Task: estimate the DFT-r2SCAN result for NaAgMoO4 (Imma).
Answer: total magnetic moment per atom 0.00 μB per atom

Task: estimate the DFT-r2SCAN result for the titanium tantalum oxide Ti₃TaO₂ (Cmcm, no. 63).
Answer: largest local moment 0.70 Bohr magnetons, saturation magnetization 0.00 T, Fermi-level spin polarization magnitude 0.00 % and energy change from FM to the most stable non-FM ordering -28 meV per magnetic atom

Task: estimate the DFT-r2SCAN result for Hf₂TaW₃ intermetallic (R-3m, no. 166).
Answer: formation energy from the elements -0.14 eV per atom

Q: What does DFT-HSE06 give for holmium oxytelluride (I4/mmm, no. 139) (remark: 4f levels left out)?
A: The calculated VBM–CBM gap is 1.60 eV.

Task: estimate the r²SCAN+rVV10 result for Cd₃₁NbSe₈Te₂₄ (Cmm2, no. 35) (remark: the magnetic order is undecided).
Answer: total magnetic moment per atom 0.05 μB per atom

Q: What does DFT-r2SCAN give for V₄Mn₅Co intermetallic (P2/m, no. 10)?
A: The shear elastic modulus is 94 GPa and the Young's modulus is 222 GPa.

Q: What does DFT-r2SCAN give for BaN₉PSi₅ (Cm, no. 8)?
A: The shear elastic modulus is 112 GPa and the Young's modulus is 280 GPa.

Q: What does DFT-r2SCAN give for Bi2TeO6 (P212121)?
A: The total magnetic moment per atom is 0.00 μB per atom.